According to hybrid DFT (HSE06), ordered RbCuS<sub>0.5</sub>Te<sub>0.5</sub> in Amm2 (ε_[010] = -1.5%, uniaxial) has a lattice constant a of 5.205 Å, a unit-cell edge length b of 5.234 Å, a c of 15.45 Å, a crystal density of 3.612 g/cm3, a mean nearest-neighbour (NN) spacing of 2.645 Å and a shortest Te–neighbor distance in the first coordination shell of 2.453 Å.
At the MS-B86bl level, Co3Ga2Al in I4/mmm (I4/mmm order with 67% unlike pairs) (remark: doubtful: it includes the strain energy of another functional's geometry) shows a ΔE relative to the P4/mmm configuration of -1.679 meV/atom.
According to PET-OMat-S (machine-learned potential), Al1 As1 B3 P3 in Cm has a modulus of rigidity (Hill average) of 88.62 GPa, an E<sub>Hill</sub> of 212.8 GPa, a Poisson's ratio (Voigt–Reuss–Hill average) of 0.201, a Vickers hardness (empirical model) of 13.38 GPa, a longitudinal sound velocity v<sub>l</sub> (polycrystalline) of 8.533 km s⁻¹ and a transverse acoustic velocity v<sub>T</sub> in polycrystalline form of 5.222 km s⁻¹.
At the MACE-MPA-0 (machine-learned potential) level, Mo4 Ni1 Pt2 Rh1 in Amm2 (remark: without LO-TO splitting) shows a top zone-centre optical mode of 176 cm⁻¹.